Simulation summary

Task: estimate the HSE12 result for SnNbMo₂S₈ (Amm2) (-2.4% uniaxial strain along [001], other dimensions held).
Answer: DOS within ~0.4 eV of EF 0.199 states/eV per atom